First-principles data

DD-PBE0 on HSE06 geometries predicts that an As–Mg defect pair (As_{N}–Mg_{Ga}) in GaN (gallium mononitride) (charge 0, spin 1/2, about C3v symmetry, nucleus: Ga with 4 N at 1.93 to 2.00 Å, 4.88 Å from the atom with the most spin, mean of 3 alike) has a quadrupole coupling eQVzz/h of ⁶⁹Ga of 11.7 MHz and a net spin on the atom (in its Voronoi cell) of 0.004 electrons.